AlHfTi6 in P-6m2 / WC / electronic DOS in a window of about ±0.2 eV centered on the Fermi energy 0.932 states/eV per atom